DFT results

compound  system  functional  remark  isotropic ⁶⁹Ga hyperfine coupling a [MHz]  axial ⁶⁹Ga hyperfine coupling b (A∥ = a + 2b) [MHz]
GaN (gallium(III) nitride)  arsenic–magnesium defect pair (As_{N}–Mg_{Ga}), charge 0, spin 1/2, about C3v symmetry, nucleus: Ga with 4 N at 1.94 to 1.95 Å, 4.64 Å from the atom with the most spin, mean of 6 alike  DD-PBE0 on HSE06 geometries  the isotropic part lacks core polarization  -4.20  0.86